Within RPBE + harmonic transition-state theory on rescaled r²SCAN geometries and vibrations, diffusion of interstitial S in RhAl (No. 221) (H2S and H2 partial pressures of 1 bar each, dilute-solution approximation, compound formation neglected) (remark: not checked against measurements; the small cell strains the interstitial, raising its energy; the small cell strains the saddle, raising its energy) is found to have a common logarithm of the permeability coefficient in atoms per metre per second at 100 °C of -61.2, a common logarithm of the permeability coefficient in atoms per metre per second at 400 °C of -25.1 and a common logarithm of the permeability coefficient in atoms per metre per second at 800 °C of -8.2.

Within r²SCAN molecular dynamics, the recoil ejection of SiF from the surface of bare low-quartz SiO2(0001), reconstructed with surface siloxane bridges, plus 0.7 added HF per nm² (SiF with 3 Si-O bonds to the surface given 23.94 eV of translational energy straight out along the normal, its Si starting 1.52 Å under the highest atom, single run in a 1.44 nm² cell at 0 K) is found to have a PE gain (t = 58.77 fs) of 17.73 eV, a PE gain (t = 71.03 fs) of 17.59 eV and a PE gain (t = 84.41 fs) of 18.72 eV.